Lu<sub>2</sub>In<sub>2</sub>GaN<sub>5</sub> (#166) was studied in PBE0, where its theoretical band gap equals 3.00 eV.
Within HSE06 hybrid DFT, Ti<sub>4</sub>ZnC<sub>2</sub>P (#187) is found to have a theoretical band gap of 0.00 eV.
Be<sub>4</sub>Si<sub>3</sub>CN<sub>8</sub> (#5) (-2.4% uniaxial strain along [001]) was studied in B3LYP, where its theoretical band gap equals 5.54 eV.
LaYPtCu (#38) (on the lattice of LaYPtPd) was studied in HSE06 hybrid DFT, where its theoretical band gap equals 0.00 eV.
Within WC, β-gallium mononitride (+1% biaxial strain in the (110) plane) is found to have a theoretical band gap of 1.50 eV. Measurements on unstrained GaN (zincblende, F-43m) find a band gap of 3.3 eV (0 K, direct).
ZnGa<sub>2</sub>Te<sub>2</sub>Se<sub>2</sub> (#5) was studied in DFT-LDA, where its theoretical band gap equals 0.75 eV.
Cd<sub>2</sub>BeSSe<sub>2</sub> (#156) was studied in HSE06 hybrid DFT, where its theoretical band gap equals 1.98 eV.
Mg3Hf4Zr2 (P-1) (at 4 GPa) was studied in rev-vdW-DF2, where its theoretical band gap equals 0.00 eV.
Nb<sub>2</sub>FePtSn<sub>2</sub> (#122) (+3% biaxial strain in the (100) plane, other dimensions held) was studied in HSE06 hybrid DFT, where its theoretical band gap equals 1.04 eV.
Within DFT (PBEsol), Cu<sub>2</sub>P (#225) is found to have a theoretical band gap of 0.00 eV.
Within HSE06 hybrid DFT, delafossite silver indium oxide (-2.4% uniaxial strain along [1-100]) is found to have a theoretical band gap of 1.58 eV. Experiment gives unstrained AgInO2 (R-3m) a band gap of 2.0 eV.
MnTe (F-43m) was studied in MS-PBEl, where its theoretical band gap equals 0.64 eV. In the lab, MnTe (zincblende, F-43m) shows a band gap of 3.2 eV (film, metastable, MBE-grown).
Within SCAN+rVV10, CdSiN<sub>2</sub> (#122) (at 4 GPa) is found to have a theoretical band gap of 2.29 eV.
La<sub>6</sub>Sb<sub>3</sub>Se<sub>2</sub>S (#12) was studied in HSE06 hybrid DFT, where its theoretical band gap equals 0.00 eV.
Within DFT-LDA, PtNiGeSi (#25) (at 7.5 GPa) is found to have a theoretical band gap of 0.00 eV.
Al<sub>5</sub>P<sub>4</sub>As (#44) was studied in HSEsol, where its theoretical band gap equals 2.04 eV.